First-principles data

| crystal | system | method | remark | result |
|---|---|---|---|---|
| bare (100) face of TiN | MoCl5 adsorbed on a full inhibitor layer of 1-octanethiol (bound by OctSH → C8H17S* + ½ H2; 5.6 per nm²), less one molecule per cell,, in-plane cell area 1.78 nm², pressure of the gas 10 Pa | transition-state theory on rev-vdW-DF2//r2SCAN+rVV10 | not checked against measurements; the adsorbed precursor is ionized, so this holds only at about one per cell; the reference layer relaxed to a lower form; with estimated vibrations | log10 of the equilibrium fractional coverage by the intact molecule, ignoring reactions (400 °C) -6.9 |
| bare W(110) | bis(ethylbenzene)molybdenum adsorbed on a full inhibitor layer of aniline (bound by aniline → C6H6N* + ½ H2; 2.7 per nm²), 1.48 nm² cell, gas at 10 Pa | transition-state theory on rev-vdW-DF2//r2SCAN+rVV10 | not checked against measurements; a structure isn't fully relaxed; with estimated vibrations | log10 of the equilibrium fractional coverage by the intact molecule, ignoring reactions (250 °C) -7.2 |
| a-MoO$_{3}$ with 4.1 OH/nm² (Mo native oxide model) | H2O adsorbed on a full inhibitor layer of acetic acid (bound by AcOH + OH* → C2H3O2* + H2O; 4.1 per nm²), in-plane cell area 1.46 nm², pressure of the gas 10 Pa | transition-state theory on optB88-vdW//r2SCAN+rVV10 | r2SCAN+rVV10 missed its lab check on layers' densities and losses; one patch of a glass that a learned potential made | log10 of the equilibrium fractional coverage by the intact molecule, ignoring reactions (250 °C) -7.3 |
| a-SiO$_{2}$ (4.1 OH/nm²) | MoCl5 adsorbed on a full inhibitor layer of phenol (bound by phenol + OH* → C6H5O* + H2O; 4.1 per nm²), less one molecule per cell,, in-plane cell area 1.45 nm², pressure of the gas 10 Pa | transition-state theory on rev-vdW-DF2//r2SCAN+rVV10 | not checked against measurements; one patch of a glass that a learned potential made; the slab has a lower form; with estimated vibrations | log10 of the equilibrium fractional coverage by the intact molecule, ignoring reactions (400 °C) -8.9 |
| hydroxylated hexagonal La$_{2}$O$_{3}$(0001) (10.0 OH/nm²) | RuO4 adsorbed, in-plane cell area 1.20 nm², pressure of the gas 10 Pa | transition-state theory on r2SCAN+rVV10 | not checked against measurements; an electron probably moves on adsorption; its electronic state is in doubt; the slab has a lower form; the surface has many forms, and lower ones may exist | log10 of the equilibrium fractional coverage by the intact molecule, ignoring reactions (250 °C) -2.7 |
| hydroxylated monoclinic HfO2(-111), with 2.3 terminal OH and 2.3 bridging OH per nm² | MoCl5 adsorbed on a full inhibitor layer of aniline (bound by aniline + OH* → C6H6N* + H2O; 4.6 per nm²), 1.31 nm² cell, gas at 10 Pa | transition-state theory on optB88-vdW//r2SCAN+rVV10 | not checked against measurements; with estimated vibrations | log10 of the equilibrium fractional coverage by the intact molecule, ignoring reactions (400 °C) -8.0 |
| amorphous Si$_{3}$N$_{4}$ surface with 4.3 NH$_{2}$ nm⁻² and 4.3 NH nm⁻² | H2O adsorbed on a full inhibitor layer of butanoic acid (bound by nPrCOOH + NH2* → C4H7O2* + NH3; 4.3 per nm²), in-plane cell area 1.16 nm², pressure of the gas 10 Pa | transition-state theory on ωB97M-V//r2SCAN+rVV10 | r2SCAN+rVV10 missed its lab check on layers' densities and losses; one patch of a glass that a learned potential made; the slab has a lower form | log10 of the equilibrium fractional coverage by the intact molecule, ignoring reactions (250 °C) -6.2 |
| clean Co(0001) surface | bis(cyclopentadienyl)dimethylhafnium adsorbed, in-plane cell area 0.84 nm², pressure of the gas 10 Pa | transition-state theory on rev-vdW-DF2//r2SCAN+rVV10 | this method missed its lab check on desorption | log10 of the equilibrium fractional coverage by the intact molecule, ignoring reactions (250 °C) -5.1 |
| unpassivated (010)-oriented NiSi (Pnma axes, with b the smallest lattice constant) | bis(cyclopentadienyl)ruthenium adsorbed, in-plane cell area 1.13 nm², pressure of the gas 10 Pa | transition-state theory on optB88-vdW//r2SCAN+rVV10 | not checked against measurements; the adsorbed molecule has a nearly broken bond; the slab has a lower form | log10 of the equilibrium fractional coverage by the intact molecule, ignoring reactions (250 °C) 0.0 |
| clean Cu(111) surface | TiI4 adsorbed on a full inhibitor layer of butanethiol (bound by BuSH → C4H9S* + ½ H2; 6.1 per nm²), in-plane cell area 1.48 nm², pressure of the gas 10 Pa | transition-state theory on r2SCAN+rVV10 | not checked against measurements; with estimated vibrations | log10 of the equilibrium fractional coverage by the intact molecule, ignoring reactions (400 °C) -9.9 |
| clean Ru(0001) surface | triisobutylaluminium adsorbed on a full inhibitor layer of aniline (bound by aniline → C6H6N* + ½ H2; 1.9 per nm²), in-plane cell area 1.57 nm², pressure of the gas 10 Pa | transition-state theory on rev-vdW-DF2//r2SCAN+rVV10 | not checked against measurements; with estimated vibrations | log10 of the equilibrium fractional coverage by the intact molecule, ignoring reactions (250 °C) 0.0 |
| product state of O-H* + Ru(dmpd)2 → O-Ru(dmpd)* + Hdmpd on amorphous TiO$_{2}$ with 4.1 OH per nm² | H2 adsorbed, in-plane cell area 1.46 nm², pressure of the gas 10 Pa | transition-state theory on rev-vdW-DF2//r2SCAN+rVV10 | not checked against measurements; one patch of a glass that a learned potential made; the precursor's own reaction is doubtful | log10 of the equilibrium fractional coverage by the intact molecule, ignoring reactions (250 °C) -7.6 |
| a-Al$_{2}$O$_{3}$ (7.2 OH/nm²) | bis(acetylacetonato)dioxomolybdenum adsorbed on a full inhibitor layer of acetic acid (bound by AcOH + OH* → C2H3O2* + H2O; 5.4 per nm²), in-plane cell area 1.11 nm², pressure of the gas 10 Pa | transition-state theory on optB88-vdW//r2SCAN+rVV10 | not checked against measurements; crowded by its periodic images; one patch of a glass that a learned potential made; the reference layer relaxed to a lower form; the slab has a lower form; with estimated vibrations | log10 of the equilibrium fractional coverage by the intact molecule, ignoring reactions (250 °C) -4.0 |
| clean Mo(110) surface | tricarbonyl(trimethylenemethane)ruthenium adsorbed on a full inhibitor layer of acetylacetone (enol) (bound by Hacac → C5H7O2* + ½ H2; 3.3 per nm²), less one molecule per cell,, in-plane cell area 1.54 nm², pressure of the gas 10 Pa | transition-state theory on optB88-vdW//r2SCAN+rVV10 | not checked against measurements; it binds more strongly between the inhibitors; rates may be too high at low temperature; with estimated vibrations | log10 of the equilibrium fractional coverage by the intact molecule, ignoring reactions (250 °C) -7.7 |
| Si0.5Ge0.5(100)-(2×1), with one H on each dimer atom | (cyclopentadienyl)tris(dimethylamido)hafnium adsorbed, 1.22 nm² cell, gas at 10 Pa | transition-state theory on rev-vdW-DF2//r2SCAN+rVV10 | not checked against measurements; one random arrangement of the alloy | log10 of the equilibrium fractional coverage by the intact molecule, ignoring reactions (250 °C) -9.8 |
| AlN(0001), with NH2 on three in four of the top Al atoms and NH3 on the rest, carrying the product of N-H* + MoO2Br2 → N-MoO2Br* + HBr | H2 adsorbed, 1.00 nm² cell, gas at 10 Pa | transition-state theory on r2SCAN+rVV10 | not checked against measurements; the polar slab has an unscreened field; the precursor's own reaction is doubtful | log10 of the equilibrium fractional coverage by the intact molecule, ignoring reactions (250 °C) -7.5 |